Calculated properties

## reaction Mo(PhEt)2* + O* → Mo(PhEt)* + cyclo[C(CH2CH3)CHCH(O)CHCHCH]* on Mo(111), PhEt: ethylbenzene
harmonic transition-state theory on r2SCAN+rVV10//rev-vdW-DF2 results
remark: the same calculation in rev-vdW-DF2 missed its lab check on barriers; an adsorbate's ring lies on the surface, and has nearly left its metal; the barrier may be far too high, as the path may not begin at the reactant's lowest pose; only an estimate, as no saddle converged
200 °C forward rate constant per site at unit coverages, log10(k/s⁻¹): 7.0
300 °C forward rate constant per site at unit coverages, log10(k/s⁻¹): 8.0
400 °C forward rate constant per site at unit coverages, log10(k/s⁻¹): 8.6

## NH₃* + F* → NH₂* + HF* on Ru(0001) (11.8 F/nm² precoverage), cell cross-section 1.02 nm^2
harmonic transition-state theory on optB88-vdW//rev-vdW-DF2 results
remark: the same calculation in rev-vdW-DF2 missed its lab check on clean surfaces' barriers
200 °C forward rate constant per site at unit coverages, log10(k/s⁻¹): -3.5
300 °C forward rate constant per site at unit coverages, log10(k/s⁻¹): -0.6
400 °C forward rate constant per site at unit coverages, log10(k/s⁻¹): 1.4

## CF₃C(O)CC(CF₃)O(ads) → CF₂C(O)CC(CF₃)O(ads) + F(ads) on the Rh(100) surface
harmonic transition-state theory on r2SCAN+rVV10//rev-vdW-DF2 results
remark: the same calculation in rev-vdW-DF2 missed its lab check on barriers
200 °C forward rate constant, log10(k/s⁻¹): 2.5
300 °C forward rate constant, log10(k/s⁻¹): 4.4
400 °C forward rate constant, log10(k/s⁻¹): 5.7
log10(k_rev/s⁻¹) at 300 °C, per site at unit coverages: 3.5

## the reaction Ir(CH2CHCH2)(CO)3* + O* → Ir(CH2CCH2)(CO)3* + OH* on Ir(111) precovered with 7.4 O per nm², 1.61 nm² cell
harmonic transition-state theory on optB88-vdW//rev-vdW-DF2 results
remark: the same calculation in rev-vdW-DF2 missed its lab check on clean surfaces' barriers; a ligand is bound by another atom than usual; an adsorbed state may be short-lived; the barrier may be far too high, as the path may not begin at the reactant's lowest pose; may be too fast, as any rise to the separated fragments isn't counted
200 °C forward rate constant per site at unit coverages, log10(k/s⁻¹): -1.2
300 °C forward rate constant per site at unit coverages, log10(k/s⁻¹): 1.5
400 °C forward rate constant per site at unit coverages, log10(k/s⁻¹): 3.4